Calculated properties

compound; method; remark; result
CCHC(CC)CHCHCC* → CCHCCHCHCC* + C2* on Ru(0001); harmonic transition-state theory on RPBE//rev-vdW-DF2; -; "decadic logarithm of the forward rate coefficient in s⁻¹ at 200 °C 2.7; decadic logarithm of the forward rate coefficient in s⁻¹ at 300 °C 4.6; decadic logarithm of the forward rate coefficient in s⁻¹ at 400 °C 5.9; log10(k_rev/s⁻¹) at 300 °C, per site at unit coverages 4.5"
dissociation of adsorbed BH2Cl into adsorbed BH2 and Cl on Mo(111); harmonic transition-state theory on optB88-vdW//rev-vdW-DF2; the same calculation in rev-vdW-DF2 missed its lab check on barriers; "decadic logarithm of the forward rate coefficient in s⁻¹ at 200 °C 12.6; decadic logarithm of the forward rate coefficient in s⁻¹ at 300 °C 12.7; decadic logarithm of the forward rate coefficient in s⁻¹ at 400 °C 12.7; log10(k_rev/s⁻¹) at 300 °C, per site at unit coverages 2.9; log10 of the fraction of gas-phase collisions with the surface that lead to reaction at 300 °C 0.0"